{"compound": "AlCrV2O6", "space_group": "R3", "method": "HSE", "max abs(m) in Cr atomic spheres [μ_B]": 2.39, "max abs(m) in V atomic spheres [μ_B]": 1.54}
{"compound": "Ni2Mn3WP6O24", "space_group": "P1", "method": "HSE", "max abs(m) in Mn atomic spheres [μ_B]": 4.16, "max abs(m) in Ni atomic spheres [μ_B]": 1.76}
{"compound": "CrPb2F7", "space_group": "P21/c", "method": "HSE", "max abs(m) in Cr atomic spheres [μ_B]": 2.41}
{"compound": "FrTlCuF6", "space_group": "Imma", "method": "HSE", "max abs(m) in Cu atomic spheres [μ_B]": 0.83}